Computed values

The initial uptake of MoCl5 after the inhibitor aniline (100 Pa; a full layer wherever it stays) on bare Mo(110) versus amorphous SiO2 with 4.1 Si-CH3 per nm² (precursor at 10 Pa) was studied in transition-state theory on rev-vdW-DF2//r2SCAN+rVV10 (no better than guessing on published processes) (remark: this method missed its lab check on sticking probabilities; first steps on ideal surfaces, not a film's selectivity; one patch of a glass that a learned potential made; the limits are for a further step that takes 1 s or no time; the slab may have a lower form; this approach missed its lab check on selectivity; uptake on methylated SiO2 is rough), where its lower limit of log10 of the uptake rate on Mo(110) over that on methylated SiO2 (250 °C) equals 16.0, its lower limit of log10 of the uptake rate on Mo(110) over that on methylated SiO2 (400 °C) equals 12.5, its lower limit of log10 of the uptake rate on Mo(110) over that on methylated SiO2 (550 °C) equals 10.2, its upper limit of log10 of the uptake rate on Mo(110) over that on methylated SiO2 (250 °C) equals 22.2, its upper limit of log10 of the uptake rate on Mo(110) over that on methylated SiO2 (400 °C) equals 15.0 and its upper limit of log10 of the uptake rate on Mo(110) over that on methylated SiO2 (550 °C) equals 12.4.